Simulation summary

## Mo₃V₃W₂(100) slab in Immm, t_film = 7.7 Å
r2SCAN results
work function: 4.0 eV

## MoReS₄ in Pmmn
r2SCAN+D3(BJ) results
lattice constant a: 3.147 Å
lattice constant b: 12.27 Å
lattice constant c: 5.507 Å
density: 6.413 g/cm³
mean distance to the nearest neighbour: 2.381 Å
mean spacing of the layers: 6.132 Å

## ordered Mg₀.₂₅Hg₀.₇₅Te in R3m, Cd-on-Hg substitution (site 2 of 3), Cd doping level: 8.33%
r2SCAN results
lattice constant a: 4.636 Å
lattice constant c: 45.19 Å
mean distance from the doped site to its 4 nearest neighbours: 2.836 Å
change in volume per atom: -0.055 %

## La3RhSe2, (001) film, about 9 Å thick (on the ordered crystal's own axes), with Te for the outermost Se
BEEF-vdW results
theoretical band gap: 0.0 eV

## W4MoGe5Si5 in Cm, neutral Si vacancy (site 3 of 5), 30-atom cell
HSEsol results
density of states within about 0.4 eV of the Fermi level: 0.285 states/eV per atom

## BaGe₂RhSn in Fmm2
PET-OMat-S (machine-learned potential) results
bulk modulus: 69 GPa

## AlCoNbNi in F4̄3m
PBEsol+DMFT results
largest lasting moment of a d shell in the paramagnet: 0.440 μB
largest instantaneous moment of a d shell: 1.716 μB

## Ba₂O₆SrW(010) slab in C2/m, t_film = 6.0 Å
r2SCAN results
electron affinity: 1.7 eV

## P₄Rh₇Sc₃ in C2/m, neutral Sc vacancy (14-fold site), relative to the pure elements, supercell of 28 atoms
vdW-DF-C09 results
remark: doubtful: it includes the strain energy of another functional's geometry
formation energy: 4.3 eV

## GePdZr(001) slab in Pnma, t_film = 7.7 Å
r2SCAN results
work function: 3.6 eV

## BaFeH₈Mg₂ in P3̄m1
HSE12 results
theoretical widest gap near the Fermi level: 4.239 eV
theoretical gap between filled and empty levels: 4.239 eV

## Ba₆In₄O₁₀SeTe in I4/mmm
r2SCAN results
formation energy: -2.3 eV/atom

## NbMo4 in I4/m, (110) surface, 15.0 Å film
PBEsol results
density of states within about 0.2 eV of the Fermi level: 0.638 states/eV per atom

## CsBr2 in I4/mmm, (110) surface, 13.8 Å film
PBEsol results
ionization energy: 5.6 eV

## Ta2CoSi2 in C2/m, (100) surface, 16.8 Å film
r2SCAN results
density of states within about 0.2 eV of the Fermi level: 0.539 states/eV per atom

## YZn2Al2 in I4/mmm, In substituting for Al, 1 in 10
HSEsol results
density of states within about 0.4 eV of the Fermi level: 0.219 states/eV per atom